Simulation summary

Ba6 Bi1 Se4 (#63); r2SCAN+rVV10; 5d-projected local density of states at the Fermi level per eV per barium atom: 0.16; 6s-projected local density of states at the Fermi level per eV per bismuth atom: 0.003; 6p-projected local density of states at the Fermi level per eV per bismuth atom: 0.045; 4p-projected local density of states at the Fermi level per eV per selenium atom: 0.010
La1 Mg14 Y1 (#187); DFT (r2SCAN); 5d-projected local density of states at the Fermi level per eV per lanthanum atom: 1.93; 4f-projected local density of states at the Fermi level per eV per lanthanum atom: 0.11; 4d-projected local density of states at the Fermi level per eV per yttrium atom: 2.06
Mn1 Mo4 V5 (#123); DFT (r2SCAN); 3d-projected local density of states at the Fermi level per eV per vanadium atom: 0.56; 4d-projected local density of states at the Fermi level per eV per molybdenum atom: 0.44; 3d-projected local density of states at the Fermi level per eV per manganese atom: 0.36
Y5In2Te2 (Cmce); r2SCAN+rVV10; 4d-projected local density of states at the Fermi level per eV per yttrium atom: 0.63; 5s-projected local density of states at the Fermi level per eV per indium atom: 0.007; 5p-projected local density of states at the Fermi level per eV per indium atom: 0.091; 5s-projected local density of states at the Fermi level per eV per tellurium atom: 0.006; 5p-projected local density of states at the Fermi level per eV per tellurium atom: 0.034
Au2 Cu1 Zn6 (#71); DFT (r2SCAN); 3d-projected local density of states at the Fermi level per eV per copper atom: 0.064; 5d-projected local density of states at the Fermi level per eV per gold atom: 0.051; 3d-projected local density of states at the Fermi level per eV per zinc atom: 0.006
Sr4MgRu3O12 (Im-3m); DFT (r2SCAN); 4d-projected local density of states at the Fermi level per eV per strontium atom: 0.008; 4d-projected local density of states at the Fermi level per eV per ruthenium atom: 0.32; 2p-projected local density of states at the Fermi level per eV per oxygen atom: 0.042
Au4 Er1 (#87); DFT (r2SCAN); 5d-projected local density of states at the Fermi level per eV per erbium atom: 0.56; 5d-projected local density of states at the Fermi level per eV per gold atom: 0.051
Sc6Fe2Ge (Immm); DFT (r2SCAN); 3d-projected local density of states at the Fermi level per eV per scandium atom: 0.69; 3d-projected local density of states at the Fermi level per eV per iron atom: 0.59; 4s-projected local density of states at the Fermi level per eV per germanium atom: 0.014; 4p-projected local density of states at the Fermi level per eV per germanium atom: 0.087